Simulation summary

ordered HfS$_{1.5}$Se$_{0.5}$, two-dimensional (2D) nanosheet, +1.5% in-plane uniaxial strain perpendicular to the shortest lattice vector | PET-OMat-S+D3(BJ) (machine-learned potential) | lowest ω$_{opt}$(Γ) (< 0 if imaginary): 48.24 cm⁻¹
ScAlO3 (space group R3c), +1.5% biaxial strain in the (0001) plane | SevenNet-0 (machine-learned potential) | lowest ω$_{opt}$(Γ) (< 0 if imaginary): 220.4 cm⁻¹